Crystal  System  Theory  Remark  Result
the reaction Al(Me-amd)(C2H5)2* → Al(C2H5)2* + Me-amd* on Al/Ru-terminated RuAl(110)  Me-amd: N,N'-dimethylacetamidinate  harmonic transition-state theory on r2SCAN+rVV10//rev-vdW-DF2  the same calculation in rev-vdW-DF2 missed its lab check on barriers; the slab's lower magnetic state isn't used  log10(k_f/s⁻¹) at 200 °C 9.1; log10(k_f/s⁻¹) at 300 °C 9.8; log10(k_f/s⁻¹) at 400 °C 10.4; log10(k_rev/s⁻¹) at 300 °C, per site at unit coverages 8.8; log10 of the reactive uptake coefficient per gas-surface collision at T = 300 °C 0.0
the reaction Si2H6* → SiH3SiH2* + H* on Si-terminated Mo3Si(110) precovered with 17.7 F per nm²  1.35 nm² cell  harmonic transition-state theory on RPBE//rev-vdW-DF2  the surface itself rearranges; it may split as it lands; the layer rearranges into a higher form than its reference, and a lower one may exist; the reactant is unbound in this method, so this means little  log10(k_f/s⁻¹) at 200 °C -25.0; log10(k_f/s⁻¹) at 300 °C -18.8; log10(k_f/s⁻¹) at 400 °C -14.4
reaction Cu(cod)* → Cu* + cod* on Al/Cu-terminated θ-CuAl2(101)  cod: 1,5-cyclooctadiene  harmonic transition-state theory on optB88-vdW//rev-vdW-DF2  the same calculation in rev-vdW-DF2 missed its lab check on barriers; the saddle has no imaginary mode on a rigid slab; an earlier saddle may be higher  log10(k_f/s⁻¹) at 200 °C 11.9; log10(k_f/s⁻¹) at 300 °C 12.0; log10(k_f/s⁻¹) at 400 °C 12.1; log10(k_rev/s⁻¹) at 300 °C, per site at unit coverages 11.4
C₂H₅_ads → CH₃CH_ads + H_ads on aluminum-terminated NiAl(100)  -  harmonic transition-state theory on rev-vdW-DF2  this method missed its lab check on barriers  log10(k_f/s⁻¹) at 200 °C 0.4; log10(k_f/s⁻¹) at 300 °C 2.5; log10(k_f/s⁻¹) at 400 °C 4.0; log10(k_rev/s⁻¹) at 300 °C, per site at unit coverages 0.8
decomposition of *Ir(CH₂CHCH₂)(CO)₃ to *Ir(CO)₃ and *CH₂CHCH₂ on NH-modified Ir(211) (NH coverage 7.7 nm⁻²)  1.82 nm² of surface per periodic cell  harmonic transition-state theory on r2SCAN+rVV10//rev-vdW-DF2  the same calculation in rev-vdW-DF2 missed its lab check on clean surfaces' barriers; an adsorbed state may be short-lived; it may split as it lands; the barrier may be far too high, as the path may not begin at the reactant's lowest pose; may be too fast, as any rise to the separated fragments isn't counted  log10(k_f/s⁻¹) at 200 °C 1.7; log10(k_f/s⁻¹) at 300 °C 3.6; log10(k_f/s⁻¹) at 400 °C 4.9
the reaction (CH3)2NNH2* → CH3N(CH2)NH2* + H* on Mo(110) precovered with 10.7 O per nm²  1.12 nm² cell  harmonic transition-state theory on RPBE//rev-vdW-DF2  the layer rearranges into a higher form than its reference, and a lower one may exist; the layer has a lower arrangement that the search missed; the barrier may be too high, as the path starts above the reactants' lowest state; may be too fast, as any rise to the separated fragments isn't counted  log10(k_f/s⁻¹) at 200 °C -6.4; log10(k_f/s⁻¹) at 300 °C -3.0; log10(k_f/s⁻¹) at 400 °C -0.7
decomposition of *(CH₃)₂NNH₂ to *N(CH₃)₂ and *NH₂ on CH₂CHCHCH₂-modified Ru(0001) (CH₂CHCHCH₂ coverage 2.0 nm⁻²)  1.02 nm² of surface per periodic cell  harmonic transition-state theory on optB88-vdW//rev-vdW-DF2  the same calculation in rev-vdW-DF2 missed its lab check on clean surfaces' barriers; may be too fast, as any rise to the separated fragments isn't counted  log10(k_f/s⁻¹) at 200 °C 11.4; log10(k_f/s⁻¹) at 300 °C 11.7; log10(k_f/s⁻¹) at 400 °C 11.9
CH₃OH* + Cl* → CH₃O* + HCl* on Rh(100)  -  harmonic transition-state theory on RPBE//rev-vdW-DF2  freeing the products takes more than this barrier; the path's real top is probably higher; only an estimate, as no saddle converged; a reactant or product has no intact minimum  log10 of the site-normalized forward rate constant in s⁻¹ at unit coverages, 200 °C 2.2; log10 of the site-normalized forward rate constant in s⁻¹ at unit coverages, 300 °C 4.3; log10 of the site-normalized forward rate constant in s⁻¹ at unit coverages, 400 °C 5.7
decomposition of surface-bound CH₄ to surface-bound CH₃ and H on Si-terminated NbSi₂(101̄2) bearing a CH₃ precoverage of 7.8 per nm²  1.53 nm² of surface per periodic cell  harmonic transition-state theory on rev-vdW-DF2  this method missed its lab check on clean surfaces' barriers; the surface itself rearranges; may include a further rebuilding of the surface  log10(k_f/s⁻¹) at 200 °C -1.9; log10(k_f/s⁻¹) at 300 °C 0.1; log10(k_f/s⁻¹) at 400 °C 1.5; common logarithm of the reaction probability per surface collision from the gas phase at 300 °C, layer blocking not included -11.6
SiH₃N(CH₃)₂* → N(CH₃)₂* + SiH₃* on C54-TiSi₂(111) (Si-terminated) with 8.8 CH₃/nm² preadsorbed  1.36 nm² of surface per periodic cell  harmonic transition-state theory on r2SCAN+rVV10//rev-vdW-DF2  the same calculation in rev-vdW-DF2 missed its lab check on clean surfaces' barriers; the surface itself rearranges; an adsorbed state may be short-lived; it may split as it lands; the barrier may be far too high, as the path may not begin at the reactant's lowest pose; the layer rearranges into a higher form than its reference, and a lower one may exist; may include a further rebuilding of the surface; the barrier may be far too high, as the top wasn't joined to the reactant; no saddle, as the path falls straight to the products; may be too fast, as any rise to the separated fragments isn't counted  log10(k_f/s⁻¹) at 200 °C -13.4; log10(k_f/s⁻¹) at 300 °C -9.4; log10(k_f/s⁻¹) at 400 °C -6.6
the reaction Ni(PF3)4* → Ni(PF3)3* + PF3* on Ni/Si-terminated NiSi(111) precovered with 2.6 Si per nm²  1.54 nm² cell  harmonic transition-state theory on optB88-vdW//rev-vdW-DF2  the same calculation in rev-vdW-DF2 missed its lab check on clean surfaces' barriers; may be too fast, as any rise to the separated fragments isn't counted  log10(k_f/s⁻¹) at 200 °C 3.6; log10(k_f/s⁻¹) at 300 °C 5.2; log10(k_f/s⁻¹) at 400 °C 6.4; log10 of the reactive uptake coefficient per gas-surface collision at T = 300 °C -5.6
reaction Mo(N(CH3)2)4* → Mo(CH3NCH2)(N(CH3)2)3* + H* on Si-terminated tetragonal MoSi2(112) precovered with 3.6 N(CH3)2 per nm²  1.65 nm² of surface per periodic cell  harmonic transition-state theory on RPBE//rev-vdW-DF2  may be too fast, as any rise to the separated fragments isn't counted; the reactant is unbound in this method, so this means little  log10(k_f/s⁻¹) at 200 °C -7.0; log10(k_f/s⁻¹) at 300 °C -3.6; log10(k_f/s⁻¹) at 400 °C -1.1
the reaction Si2H6* → SiH3SiH2* + H* on Si-terminated PtSi(011) (axes b < a < c) precovered with 3.8 CH3 per nm²  1.58 nm² cell  harmonic transition-state theory on optB88-vdW//rev-vdW-DF2  the same calculation in rev-vdW-DF2 missed its lab check on clean surfaces' barriers  log10(k_f/s⁻¹) at 200 °C 8.7; log10(k_f/s⁻¹) at 300 °C 9.3; log10(k_f/s⁻¹) at 400 °C 9.6; log10(k_rev/s⁻¹) at 300 °C, per site at unit coverages -0.3
the reaction CH3CH2CH2CH2* → CH3CH2CH2CH* + H* on Co/Si-terminated CoSi2(110)  -  harmonic transition-state theory on RPBE//rev-vdW-DF2  the barrier may be too low, as DFT didn't follow the whole path  log10(k_f/s⁻¹) at 200 °C 7.1; log10(k_f/s⁻¹) at 300 °C 8.2; log10(k_f/s⁻¹) at 400 °C 8.9; log10(k_rev/s⁻¹) at 300 °C, per site at unit coverages 8.8
surface reaction CNH₂* → CNH* + H* over η2-CuAl(001) (Al/Cu termination, b < c < a setting)  -  harmonic transition-state theory on RPBE//rev-vdW-DF2  -  log10(k_f/s⁻¹) at 200 °C 1.0; log10(k_f/s⁻¹) at 300 °C 3.1; log10(k_f/s⁻¹) at 400 °C 4.7; log10(k_rev/s⁻¹) at 300 °C, per site at unit coverages 2.2
reaction Ti(CH3)Cl3* + H* → Ti(CH3)Cl2* + HCl* on Al-terminated γ-TiAl(110) precovered with 8.8 H per nm²  1.37 nm² of surface per periodic cell  harmonic transition-state theory on r2SCAN+rVV10//rev-vdW-DF2  the same calculation in rev-vdW-DF2 missed its lab check on clean surfaces' barriers; the energy of spin polarization is rev-vdW-DF2's; only an estimate, as no saddle converged; the slab's lower magnetic state isn't used; may be too fast, as any rise to the separated fragments isn't counted  log10 of the site-normalized forward rate constant in s⁻¹ at unit coverages, 200 °C -11.0; log10 of the site-normalized forward rate constant in s⁻¹ at unit coverages, 300 °C -6.5; log10 of the site-normalized forward rate constant in s⁻¹ at unit coverages, 400 °C -3.3
reaction HfCp2Cl2* + H* → HfCp2Cl* + HCl* on Si-terminated HfSi(210) (axes b < c < a)  -  harmonic transition-state theory on RPBE//rev-vdW-DF2  freeing the products takes more than this barrier; no saddle, and the path may rise further; a reactant or product has no intact minimum  log10 of the site-normalized forward rate constant in s⁻¹ at unit coverages, 200 °C -3.3; log10 of the site-normalized forward rate constant in s⁻¹ at unit coverages, 300 °C -0.4; log10 of the site-normalized forward rate constant in s⁻¹ at unit coverages, 400 °C 1.7
reaction Zr(CH3CH(CH2)CH3)CpCl2* + H* → ZrCpCl2* + CH3CH(CH3)CH3* on Al-terminated D023-ZrAl3(110)  -  harmonic transition-state theory on rev-vdW-DF2  this method missed its lab check on barriers  log10 of the site-normalized forward rate constant in s⁻¹ at unit coverages, 200 °C 6.1; log10 of the site-normalized forward rate constant in s⁻¹ at unit coverages, 300 °C 7.4; log10 of the site-normalized forward rate constant in s⁻¹ at unit coverages, 400 °C 8.2; log10(k_rev/s⁻¹) at 300 °C, per site at unit coverages -2.2
reaction Hf(CH3O)(MeCp)2* → Hf(MeCp)2* + CH3O* on Hf/N-terminated HfN(100)  -  harmonic transition-state theory on RPBE//rev-vdW-DF2  -  log10(k_f/s⁻¹) at 200 °C 5.4; log10(k_f/s⁻¹) at 300 °C 6.8; log10(k_f/s⁻¹) at 400 °C 7.8; log10(k_rev/s⁻¹) at 300 °C, per site at unit coverages 2.8
hydrogen transfer from cyclo[C(CH₂)CHCHCHCH]* to the Si-terminated ZrSi₂(021) surface (axes c < a < b), giving cyclo[C(CH₂)CCHCHCH]* + H*  -  harmonic transition-state theory on rev-vdW-DF2  this method missed its lab check on barriers  log10(k_f/s⁻¹) at 200 °C 6.0; log10(k_f/s⁻¹) at 300 °C 7.2; log10(k_f/s⁻¹) at 400 °C 8.1; log10(k_rev/s⁻¹) at 300 °C, per site at unit coverages 3.1; log10 of the reactive uptake coefficient per gas-surface collision at T = 300 °C 0.0
CH₂CCHCCH* dissociation into CH₂CCHC* + CH* on ScSi(010) with a mixed Sc/Si termination (c < a < b)  -  harmonic transition-state theory on r2SCAN+rVV10//rev-vdW-DF2  the same calculation in rev-vdW-DF2 missed its lab check on barriers  log10(k_f/s⁻¹) at 200 °C 1.6; log10(k_f/s⁻¹) at 300 °C 3.7; log10(k_f/s⁻¹) at 400 °C 5.1; log10(k_rev/s⁻¹) at 300 °C, per site at unit coverages 5.7; log10 of the reactive uptake coefficient per gas-surface collision at T = 300 °C 0.0
CH₂* dissociation to CH* and H* on the Al/Rh-terminated RhAl(110) surface at a preadsorbed Al(CH₃) coverage of 5.9 nm⁻²  1.01 nm² of surface per periodic cell  harmonic transition-state theory on rev-vdW-DF2  this method missed its lab check on clean surfaces' barriers; the surface itself rearranges; only an estimate, as no saddle converged  log10(k_f/s⁻¹) at 200 °C -1.6; log10(k_f/s⁻¹) at 300 °C 0.9; log10(k_f/s⁻¹) at 400 °C 2.7
the reaction SiH3Cl* → SiH3* + Cl* on Co/Si-terminated CoSi(100) precovered with 1.3 iPr-amd per nm²  1.56 nm² cell, iPr-amd: N,N'-diisopropylacetamidinate  harmonic transition-state theory on RPBE//rev-vdW-DF2  it may split as it lands; the barrier may be too high, as the path starts above the reactants' lowest state  log10(k_f/s⁻¹) at 200 °C 5.5; log10(k_f/s⁻¹) at 300 °C 6.8; log10(k_f/s⁻¹) at 400 °C 7.7